First-principles data

1. Ni4GeSi3 in P2_1: SevenNet-l3i5 (machine-learned potential) lowest zone-centre optic mode frequency (negative when imaginary) 59.04 cm^-1
2. zirconium ditelluride, 2D form: GGA-PBE lowest zone-centre optic mode frequency (negative when imaginary) 96.87 cm^-1
3. CoHgAsBr in P3m1: SevenNet-l3i5 (machine-learned potential) lowest zone-centre optic mode frequency (negative when imaginary) 12.16 cm^-1
4. TaNb3N4 in Pmm2: PET-MAD-S 1.6 (machine-learned potential) (remark: doubtful: it relaxed to a cell whose proportions differ from the given one's by over 8%) lowest zone-centre optic mode frequency (negative when imaginary) 85.93 cm^-1
5. HfNb2N3 in P4/mmm: PET-OMAD-S (machine-learned potential) lowest zone-centre optic mode frequency (negative when imaginary) -91.75 cm^-1
6. BAs in P63/mmc: rev-vdW-DF2 lowest zone-centre optic mode frequency (negative when imaginary) 30.67 cm^-1
7. BaAlSn in P-6m2, on the lattice of BaAlGe: vdW-DF2 lowest zone-centre optic mode frequency (negative when imaginary) -104.8 cm^-1
8. SrAl4 in I4/mmm, -1.5% uniaxial strain along [001]: PET-MAD-S 1.6 (machine-learned potential) lowest zone-centre optic mode frequency (negative when imaginary) 87.54 cm^-1
9. Sc2GaAlO6 in R3: MACE-MPA-0 (machine-learned potential) lowest zone-centre optic mode frequency (negative when imaginary) 166.5 cm^-1
10. GaInPSb in Pmm2, +2% biaxial (001) strain at constant perpendicular cell length: PET-OMAD-S (machine-learned potential) lowest zone-centre optic mode frequency (negative when imaginary) 59.85 cm^-1
11. Zr4Al2CN in P-3m1: PET-OMat-S (machine-learned potential) lowest zone-centre optic mode frequency (negative when imaginary) 66.13 cm^-1
12. Ag2Cu3NiSn2 in Pm: PET-OMat-S (machine-learned potential) lowest zone-centre optic mode frequency (negative when imaginary) 65.85 cm^-1